Task: estimate the r2SCAN+SOC result for Ga$_7$P$_3$Bi$_3$Sb (#160) (remark: doubtful: it includes the strain energy of another functional's geometry).
Answer: energy of formation -0.13 eV/atom

Task: estimate the MS-PBEl result for BiHgRbBr$_6$ (#149).
Answer: energy of formation -0.90 eV/atom

Q: What does HSE06 give for ZrNiCuAl (F-43m)?
A: The energy of formation is -0.53 eV/atom.

Q: What does r2SCAN+SOC give for Cu$_2$Zr$_8$InMg (#139) (remark: doubtful: it includes the strain energy of another functional's geometry)?
A: The energy of formation is -0.16 eV/atom.

Task: estimate the SevenNet-l3i5 (machine-learned potential) result for GaHf$_2$C (#166).
Answer: energy of formation -0.79 eV/atom

Task: estimate the LDA+SOC result for In$_2$LiAsTe$_2$ (#119).
Answer: energy of formation -0.45 eV/atom

Q: What does HSE06 give for Ni$_2$PtMnN (#123) (remark: doubtful)?
A: The energy of formation is -0.34 eV/atom.

Q: What does r2SCAN give for ZnZr$_2$Ge (#123)?
A: The energy of formation is -0.40 eV/atom.

Task: estimate the r2SCAN result for Y4RuZn3 (P4/mmm).
Answer: energy of formation -0.41 eV/atom

Q: What does r2SCAN give for Ba4Mg2BiAsSb2 (Pm)?
A: The energy of formation is -1.09 eV/atom.

Q: What does LDA give for Sc3Ir2In (P4/mmm)?
A: The energy of formation is -0.90 eV/atom.

Q: What does LAK give for Ni$_4$TiMg (#216)?
A: The energy of formation is -0.20 eV/atom.

Q: What does PET-MAD-S 1.6 (machine-learned potential) give for NaAuTe (P63mc) (remark: doubtful)?
A: The energy of formation is -0.62 eV/atom.

Task: estimate the PBEsol result for Sn$_2$Zr$_6$O (#225).
Answer: energy of formation -0.92 eV/atom

Task: estimate the PET-OMAD-S (machine-learned potential) result for BeMg$_3$SeTe$_3$ (#25).
Answer: energy of formation -0.78 eV/atom

Task: estimate the PET-OMat-S (machine-learned potential) result for ordered MgTe$_{0.75}$Se$_{0.25}$ (#186).
Answer: energy of formation -0.97 eV/atom